Simulation summary

formula & theory & remark & result \\
\hline
orthorhombic lanthanum lutetium oxide (100) grown on tetragonal BST50(100) [perovskite (110)] & r2SCAN+rVV10 & - & work of separation 2.77 J/m²; shortest distance across 1.98 Å; interface dipole -0.551 eV \\
cubic cadmium telluride (100) grown on orthorhombic Ba$_5$Sb$_4$(100) & r2SCAN+rVV10 & - & work of separation 1.39 J/m²; shortest distance across 2.83 Å; interface dipole 1.05 eV \\
hexagonal tungsten carbide (11$\bar{2}$0) grown on tetragonal pentatungsten trisilicide (101) & r2SCAN+rVV10 & - & work of separation 5.53 J/m²; shortest distance across 1.95 Å; contact potential 0.285 eV \\
P63mc PbI2(0001) [4H polytype] on P-3m1 Pd3P2S8(0001) & r2SCAN+rVV10 & - & work of separation 0.0795 J/m²; shortest distance across 3.47 Å; interface dipole 0.0137 eV \\
hexagonal magnesium(0001) grown on tetragonal NbGa$_3$(001) & r2SCAN+rVV10 & - & work of separation 2.02 J/m²; shortest distance across 2.73 Å; contact potential -0.577 eV \\
tetragonal tin dioxide (101) grown on rhombohedral Ba$_3$W$_2$O$_9$(11$\bar{2}$0) & r2SCAN+rVV10 & - & work of separation 0.935 J/m²; shortest distance across 2.19 Å; interface dipole 2.91 eV \\
rhombohedral RbErO$_2$(10$\bar{1}$4) grown on trigonal SrMg$_2$N$_2$(10$\bar{1}$1) & r2SCAN+rVV10 & - & work of separation 1.03 J/m²; shortest distance across 1.98 Å; interface dipole -1.30 eV \\
cubic gold(110) grown on tetragonal pentatungsten trisilicide (110) & r2SCAN+rVV10 & - & work of separation 3.18 J/m²; shortest distance across 2.48 Å; contact potential 0.374 eV \\
Pm-3m CsHgF3(110) on C2/c ZrMo2O8(001) & r2SCAN+rVV10 & - & work of separation 0.860 J/m²; shortest distance across 2.04 Å; interface dipole -0.834 eV \\
Fm-3m Al(111) on P-3m1 Sm2O2S(01-11) & r2SCAN+rVV10 & this method failed a lab check: work of separation & work of separation 0.896 J/m² \\
cubic lithium sulfide (111) grown on tetragonal Ca$_4$P$_2$O(101) & r2SCAN+rVV10 & - & work of separation 0.661 J/m²; shortest distance across 2.43 Å; interface dipole -0.386 eV \\
cubic ScPd$_3$(100) grown on hexagonal Ti$_2$AlN(0001) & r2SCAN+rVV10 & - & work of separation 4.74 J/m²; shortest distance across 2.38 Å; contact potential -0.100 eV \\
tetragonal ruthenium dioxide (110) grown on cubic sodium chloride (100) & r2SCAN+rVV10 & this method failed a lab check: work of separation & work of separation 0.559 J/m² \\
tetragonal tin dioxide (100) grown on orthorhombic Zn$_2$PN$_3$(100) & r2SCAN+rVV10 & - & work of separation 0.609 J/m²; shortest distance across 2.07 Å; interface dipole 0.882 eV \\
monoclinic zirconium trisulfide (001) grown on tetragonal Ba$_2$ZrS$_4$(001) & r2SCAN+rVV10 & - & work of separation 0.334 J/m²; shortest distance across 3.48 Å; interface dipole 0.345 eV \\
cubic magnesium oxide (100) grown on trigonal SrZn$_2$As$_2$(0001), coincidence cell 2 & r2SCAN+rVV10 & - & work of separation 0.628 J/m²; shortest distance across 2.18 Å; interface dipole -1.51 eV \\